Formula & Symmetry & System & Functional & Remark & Magnetization M [μ_B/atom] \\
\hline
tetragonal DyIrSi$_{3}$ & I4mm & uniaxial strain ∥ [100]: +1% & r2SCAN & doubtful: the cells may be in different spin or electronic states, so their differences needn't come from the stated change & 0.93 \\
cubic Mn$_{3}$Si & Pm-3n & keeping the Mo$_{3}$Si lattice & TM & - & 2.49 \\
trigonal BaCo$_{2}$F$_{6}$ & P-31m & uniaxial strain ∥ [11-20]: +2.4% & MS-B86bl & - & 0.67 \\
hexagonal TiAg$_{3}$ & P6$_{3}$/mmc & (0001) biaxial strain, ε = -1% & PBEsol+SOC & - & 0.22 \\
orthorhombic VFeB$_{2}$ & Amm2 & at p = 10 GPa & PBEsol+SOC & - & 0.42 \\
orthorhombic Co$_{4}$AlIn$_{2}$Ge & Pmmm & - & PBEsol+SOC & - & 0.24 \\
cubic BaSrCaFeO$_{6}$ & F-43m & - & r2SCAN+rVV10 & - & 0.40 \\
tetragonal Sb$_{2}$CrO$_{2}$Te$_{3}$ & I4/mmm & - & BEEF-vdW & - & 0.34 \\
rhombohedral LaFe$_{2}$Al & R-3m & - & HSE12s & doubtful: the cell isn't fully relaxed & 1.46 \\
Hg2MnZnS2Se2 & P1 & +3% biaxial strain in the (001) plane, other dimensions held & r2SCAN+rVV10 & - & 0.00 \\
cubic Fr$_{2}$CsCuF$_{6}$ & Fm-3m & keeping the Fr$_{2}$CsAgF$_{6}$ lattice & LDA & - & 0.20 \\
monoclinic Cr$_{2}$TiNbHf$_{2}$N$_{6}$ & C2 & - & LAK & - & 0.38 \\
Ni7Au & Fm-3m & - & HSE06 & doubtful: the cells may be in different spin or electronic states, so their differences needn't come from the stated change & 0.91 \\
rhombohedral LiFeF$_{6}$ & R-3 & under +5.4% shear between [0001] and [11-20] & PBEsol+SOC & - & 0.37 \\
rhombohedral Y$_{6}$CoO$_{12}$ & R-3 & - & HSE06 & - & 0.16 \\
rhombohedral La$_{2}$CrCoO$_{6}$ & R-3 & - & r2SCAN & doubtful: the run may have ended in a false, metastable or unconverged electronic or spin state & 0.67 \\
trigonal MoMn$_{2}$O$_{6}$ & P-31m & - & HSE06 & - & 0.89 \\
PrMn2SiGe & Cmcm & - & MS1 & doubtful & 1.22 \\
MnO & Cmc21 & -3% biaxial strain in the (001) plane & r2SCAN & - & 0.00 \\
cubic ScMnNiPt & F-43m & keeping the ScMnRhPt lattice & LDA & - & 1.07 \\
trigonal PbRuTeO$_{6}$ & P312 & ε$_{biax}$ = +2% in the (0001) plane, all other strains zero & HISS & - & 0.22 \\
CsNaCrCl6 & P312 & - & r2SCAN+rVV10 & - & 0.22 \\
Co2RhAl3 & P4/mmm & - & PBEsol & - & 0.03 \\
triclinic FeN$_{4}$ & P-1 & - & PBEsol & - & 0.02 \\
TaHf4VC3 & P3m1 & - & PBEsol & - & 0.02 \\
MgTi2Cu3 & P4/mmm & on the lattice of MgTi2Pd3 & SOGGA & - & 0.18 \\
CdCoOS & P4/nmm & - & PBEsol & - & 0.22 \\
FeNi2HgN & P4/mmm & - & r2SCAN & - & 0.56 \\
trigonal SrCuO$_{6}$I & P312 & uniaxial strain ∥ [1-100]: -0.75% & AM05 & - & 0.22 \\
Nb2Mn3Si & R-3m & - & r2SCAN+rVV10 & - & 0.67 \\
Sc6CoO12 & R-3 & - & PBEsol+SOC & - & 0.16 \\
rhombohedral Eu$_{4}$MgSe$_{2}$Te$_{3}$ & R3m & - & r2SCAN & - & 2.80 \\